We ran optB88-vdW on MgGeN$_{2}$ (R3m) ((0001) in-plane biaxial strain of -1.5%) and found that its strain energy is 5.204 meV/atom and its mean in-plane normal stress in the tension-positive convention is -4.731 GPa.